Calculated properties

| formula | space group | system | functional | remark | result |
|---|---|---|---|---|---|
| 4H-Ge | P63/mmc | neutral Ge vacancy (site 2 of 2), 72-atom cell | GGA-PBEsol | - | average outward displacement of the defect's nearest neighbors -0.429 Å; largest displacement of a host atom 0.490 Å |
| beta-NaS | P63/mmc, hexagonal | neutral vacancy on the Na sublattice (VNa) (site 1 of 2), under +1% of biaxial strain in the (0001) plane, 32-atom cell, Na-rich | MACE-MPA-0 (machine-learned potential) | - | formation energy 2.01 eV |
| C2GeSi8Sn | Cm, monoclinic | - | GGA-PBE | - | average distance between Ge and its 4 nearest neighbours 2.475 Å; average distance between C and its 4 nearest neighbours 2.064 Å |
| NbPtSSe5Sn | - | nanosheet | DFT-LDA | doubtful: it includes the strain energy of another functional's geometry | formation energy per atom -0.44 eV atom⁻¹ |